First-principles data

Within r2SCAN, ZnGa₂GeN₄ in Pmn2₁ is found to have a r2SCAN-calculated ε_inf of 5.46.
A neutral Nb vacancy in Gd3NbO7 in Cmcm (Nb-rich) was studied in r2SCAN, where its ΔE_f equals 14.80 eV.